Calculated properties

- F2 Mn1 O8 P2 V1 (P-1), neutral Mn_P, 28-atom cell: HISS computed largest energy gap near the Fermi level 2.882 eV, computed gap between the highest occupied and lowest unoccupied levels 2.882 eV, net μ_spin per cell 10 μB, largest single-site spin moment (m_max) 3.516 μB